First-principles data

At the r²SCAN+U level, Sr4FeIrO8 (space group Cmmm) shows a mean Bader basin volume (Sr) of 16.5 Å³, a mean Bader basin volume (Fe) of 7.2 Å³, a mean Bader basin volume (Ir) of 10.8 Å³ and a mean Bader basin volume (O) of 13.7 Å³. At the DFT-HSE06 level, rhombohedral TiCr3K3O8 (space group R-3m, rhombohedral) shows a sizes of the largest moments within atomic spheres (Cr) of 2.48 μB.